Calculated properties

r2SCAN meta-GGA run on tetragonal Na5Li(O2)(SO4)2 in I4mm finished: calculated band-gap energy = 3.5 eV
r²SCAN+rVV10 run on rhombohedral GdHg3Cd12PS15 in R3m finished: mass density = 5.34 g/cm^3, formation energy ΔE_cp relative to the most competing phases = 96 meV atom⁻¹, cohesive energy per atom = 2.95 eV atom⁻¹
HSE06 hybrid DFT run on cubic RbBaBiTeO6 in F-43m finished: calculated E_g^dir = 3.89 eV
r2SCAN meta-GGA run on orthorhombic MoCoSi in Pnma finished: compression modulus = 250 GPa
r²SCAN+rVV10 run on orthorhombic antiperovskite Ba3GeO finished: atomic volume = 30 Å3/atom
HSE06 hybrid DFT run on orthorhombic Ca6SnO8 in Cmmm finished: net spin moment = 0.0 μB per atom
r2SCAN meta-GGA run on tetragonal Cd5Sn3Ge2N10 in I-4 finished: elastic shear modulus = 58 GPa, Young's modulus of elasticity = 153 GPa
r2SCAN meta-GGA run on orthorhombic Hf2Ta5W2N10 in Pmm2 finished: compression modulus = 264 GPa
r2SCAN meta-GGA run on triclinic Be2Sn3Se3S3Cl4(01-1) in P-1 finished: surface energy γ = 0.2 J m⁻²
r2SCAN meta-GGA run on orthorhombic W3ReC4 in Fmm2 finished: atomic volume = 10 Å3/atom
r2SCAN meta-GGA run on NiAs-type CoSb in P63/mmc, (10-11) surface, slab: large finished: adsorption energy E_ads of H at the r2SCAN level = -0.64 eV, adsorption energy E_ads of S at the r2SCAN level = -1.11 eV, r2SCAN adsorption energy of H relative to that of S = 0.47 eV
r2SCAN meta-GGA run on rhombohedral AlSiS(0001) in R-3m finished: surface energy γ = 0.0 J m⁻²
HSE06 hybrid DFT run on perovskite CaSnO3 finished: calculated E_g^dir = 4.29 eV
r2SCAN meta-GGA run on SrPt3O6 in Cmmm, (021) surface finished: surface energy γ = 0.9 J m⁻²
r2SCAN meta-GGA run on monoclinic ThMo2O8 in P2_1/c finished: calculated band-gap energy = 4.0 eV
r²SCAN+U run on cubic MgVO2 in Fd-3m finished: largest site-resolved magnetic moment = 2.19 Bohr magnetons, saturation magnetization = 0.00 T, FM stabilisation energy against the most favourable competing order = -241 meV per magnetic atom